{"compound": "tetragonal ZrCuGeAs(100) surface", "space_group": "No. 129", "system": "7.4 Å thick film", "method": "LDA", "remark": "doubtful: it includes the strain energy of another functional's geometry", "surface energy σ [J/m2]": 1.7}
{"compound": "orthorhombic SiTe", "space_group": "No. 36", "system": "sheet, 2 monolayers", "method": "SevenNet-l3i5+D3(BJ) (machine-learned potential)", "remark": "doubtful", "energy of cleavage [J/m2]": 0.3}
{"compound": "pyrite-type PdSe2", "system": "chromium dopant on a palladium site, substituted fraction x = 1/8", "method": "r2SCAN", "near-Fermi-level density of states (DOS, window half-width ≈ 0.4 eV) [states/eV per atom]": 0.558, "spin polarization P close to the Fermi level [%]": -1.26, "net spin magnetisation per cell [μ_B]": 2.622, "largest local spin magnetic moment μ_spin [μ_B]": 3.108}
{"compound": "Mg2LaCo9", "space_group": "C2/m", "system": "neutral Co vacancy (12-fold site), 36-atom cell, from the pure elements", "method": "PET-OMat-S (machine-learned potential)", "formation enthalpy [eV]": 0.0}
{"compound": "HgTl2SnI4", "space_group": "C2/m", "system": "(010) surface, 7.0 Å film", "method": "r2SCAN", "electron affinity χ [eV]": 3.8}
{"compound": "orthorhombic ZrVMoGe2", "space_group": "No. 26", "method": "PBEsol", "formation enthalpy [eV/atom]": -0.4}
{"compound": "tetragonal Cs2SnBr4I2", "space_group": "No. 139", "method": "PBEsol", "volume [Å³ per atom]": 38}
{"compound": "hexagonal Ti3Ir2In3", "space_group": "No. 189", "system": "niobium dopant on a titanium site, substituted fraction x = 1/9", "method": "HSE06", "ΔE_sub [eV]": 1.0}
{"compound": "rhombohedral TiNbC(11-20) surface", "space_group": "No. 160", "system": "4.6 Å thick film", "method": "r2SCAN", "remark": "doubtful: the k-mesh, or the interpolation on it, may be too coarse", "near-Fermi-level density of states (DOS, window half-width ≈ 0.2 eV) [states/eV per atom]": 1.031}
{"compound": "cubic V15Pt", "space_group": "No. 221", "method": "r2SCAN", "lattice parameter a [Å]": 5.966}
{"compound": "orthorhombic Nb3V2W3", "space_group": "No. 65", "method": "PBEsol", "longitudinal wave speed c_L in a polycrystal [km/s]": 5.000, "polycrystalline transverse sound velocity [km/s]": 2.149, "Debye characteristic temperature from elastic data [K]": 288.9}
{"compound": "3R-CuInO2", "system": "ruthenium dopant on an indium site, substituted fraction x = 1/7", "method": "r2SCAN50", "theoretical widest DOS gap near the Fermi level E_F [eV]": 5.102, "theoretical ε(lowest unoccupied) − ε(highest occupied) [eV]": 5.102, "net spin magnetisation per cell [μ_B]": 1, "largest local spin magnetic moment μ_spin [μ_B]": 0.929}
{"compound": "cubic Sr2TiAlO6", "space_group": "No. 225", "system": "barium dopant on a strontium site, substituted fraction x = 1/8", "method": "SevenNet-0 (machine-learned potential)", "ΔE_sub [eV]": 0.6}
{"compound": "Chevrel-phase Mo6AgSe8", "system": "neutral vacant selenium site (next to 1 Ag and 3 Mo), supercell size: 30 atoms", "method": "r2SCAN", "near-Fermi-level density of states (DOS, window half-width ≈ 0.4 eV) [states/eV per atom]": 0.587}
{"compound": "CrRh3", "system": "(100) film, ca. 8 Å thick, outermost chromium exchanged for platinum", "method": "HSE06", "E_vac − E_F [eV]": 5.2}
{"compound": "monoclinic Ba2Bi2S5(100) surface", "space_group": "No. 12", "system": "11.8 Å thick film", "method": "SOGGA", "remark": "doubtful: it includes the strain energy of another functional's geometry", "surface energy σ [J/m2]": 0.3}
{"compound": "YSc2AlN4", "space_group": "R-3m", "system": "neutral Al-on-Sc antisite, 32-atom cell", "method": "r2SCAN", "theoretical widest DOS gap near the Fermi level E_F [eV]": 0.703, "theoretical ε(lowest unoccupied) − ε(highest occupied) [eV]": 0.703}
{"compound": "hexagonal NbMoSe2Te2", "space_group": "No. 187", "system": "neutral molybdenum on the tellurium site, supercell size: 24 atoms", "method": "r2SCAN+rVV10", "near-Fermi-level density of states (DOS, window half-width ≈ 0.4 eV) [states/eV per atom]": 0.517}
{"compound": "BiTaO4", "space_group": "P-1", "system": "Fe substituting for Ta (site 1 of 2), 1 in 4", "method": "MS0", "net spin magnetisation per cell [μ_B]": 3.001, "largest local spin magnetic moment μ_spin [μ_B]": 2.076}
{"compound": "monoclinic Pd6NiCu", "space_group": "No. 12", "system": "neutral palladium on the copper site, 32-atom supercell, referenced to the pure elements", "method": "HSE06", "remark": "doubtful: it includes the strain energy of another functional's geometry", "formation enthalpy [eV]": 0.2}
{"compound": "cubic BeSeO", "space_group": "No. 198", "method": "LDA", "theoretical E_g [eV]": 1.5}
{"compound": "LiCuAl2Se4", "space_group": "I-4", "system": "neutral Al-on-Cu antisite, 64-atom cell, from the pure elements", "method": "r2SCAN+D3(BJ)", "remark": "doubtful: it includes the strain energy of another functional's geometry", "formation enthalpy [eV]": 2.4}
{"compound": "SnGeSi4N8", "space_group": "Pm", "method": "GFN1-xTB (tight binding)", "volume [Å³ per atom]": 12}
{"compound": "monoclinic ZnN2H4Te", "space_group": "No. 4", "system": "neutral vacant hydrogen site (site 1 of 4), 32-atom supercell, referenced to the pure elements", "method": "HSE06", "formation enthalpy [eV]": 1.6}